First-principles data

Se6 Te2 V1 W3 (P-6m2, No. 187)
functional: r2SCAN+D3(BJ)
remark: doubtful: the average over energy may be far from the value at the Fermi level itself, and can even change the other way
mean density of states in a window of roughly ±0.4 eV centred on EF: 0.124 states/eV per atom